[HSE06 on r²SCAN geometries] a-InGaZnO₄, O atom (bonded to 2 In and 2 Ga; to 1 In and 2 Ga without the defect; 3.85 Å from the defect) at an O vacancy (charge 0; the missing O was bonded to 2 Ga and 1 Zn; nearest metals Ga at 1.1 Å, Zn at 2.1 Å, Ga at 2.8 Å, Ga at 3.0 Å and Ga at 3.2 Å) (remark: such values missed their lab check; a learned potential made the glass): quadrupole coupling C_Q of ¹⁷O = -4.11 MHz